We ran DFT (r2SCAN) on the germanium–vacancy complex (Ge(Zr)–v(O)) in m-zirconium dioxide (charge 0, on the O site with 3 Zr at 2.05 to 2.16 Å, atom: Zr with 6 O at 2.02 to 2.17 Å, 2.2 Å from the defect) and found that its ground-state Bader charge of Zr is 2.63 e and its shift in the QTAIM atomic charge of Zr from its value in the defect-free crystal is -0.04 e.
When the fluorine–hydrogen complex (F(O)–Hᵢ) in ordered Hf₀.₅Zr₀.₅O₂ in Pc, #7 (polar orthorhombic phase, Hf and Zr in alternate (001) planes, charge 0, on the O site with 2 Zr at 2.04 to 2.16 Å and 1 Hf at 2.13 Å, atom: Zr with 6 O at 2.05 to 2.35 Å, 1 H at 2.06 Å and 1 F at 2.52 Å, 2.1 Å from the defect) is calculated with DFT (r2SCAN), the ground-state Bader charge of Zr is 2.60 e and the shift in the QTAIM atomic charge of Zr from its value in the defect-free crystal is -0.07 e.
We ran DFT (r2SCAN) on P on Si's site next to Zr on Si's site in alpha-quartz SiO2 in P3221 (charge +1, atom: Zr with 4 O at 1.91 to 2.03 Å, part of the defect) and found that its ground-state Bader charge of Zr is 2.64 e.